Q: What does GGA-PBE give for MnNi2Zn [Pmmm] (+3% shear strain between [010] and [100])?
A: The average distance from each atom to its closest neighbor is 2.493 Å, the shortest bond length from Mn to its first coordination sphere is 2.490 Å and the longest Mn bond length in the first coordination shell is 3.193 Å.

Task: estimate the rev-vdW-DF2 result for rhombohedral graphite (carbon) (initial space group C2/m) (remark: doubtful: the gap is so narrow that the bands may be crossed or inverted).
Answer: calculated direct band gap 0.037 eV
Experimentally, C (diamond, Fd-3m) has a smallest direct gap of 7.4 eV (300 K).

Task: estimate the GLLB-SC result for ordered Cd0.25Zn0.75F2 [C2/m, monoclinic].
Answer: me* 0.50 m_e

Task: estimate the GGA-PBE result for W2IrNi [Pmmm, orthorhombic].
Answer: bulk modulus K 298 GPa